Simulation summary

formula  system  functional  remark  ΔV<sub>vac</sub> relative to the unmodified surface, referenced to the bulk-like potential in the slab interior [eV]
diamond(100)-(2×1), with one H on each dimer atom, after adsorbing 1.0 HF per nm²  1.01 nm² cell  HSE06//r2SCAN+rVV10  a rebuilt layer, which a real surface needn't reach; r2SCAN+rVV10 missed its lab check on level shifts  0.26
Si<sub>0.5</sub>Ge<sub>0.5</sub>(100) with the buckled-dimer p(2×2) reconstruction, originally bare, with an adsorbed H density of 1.6 atoms nm⁻²  1.23 nm² slab cell  HSE06//r2SCAN+rVV10  one random arrangement of the alloy; r2SCAN+rVV10 missed its lab check on level shifts  -0.05
Cl-covered GaN(10-10) at a coverage of 2.0 Cl atoms/nm², starting from the clean surface  0.99 nm² slab cell  r2SCAN+rVV10  -  0.96
previously adsorbate-free (110) face of rutile-structure SnO<sub>2</sub> loaded with 2.3 HF per square nanometer  1.29 nm² slab cell  r2SCAN+rVV10  sensitive to the slab's thickness  0.11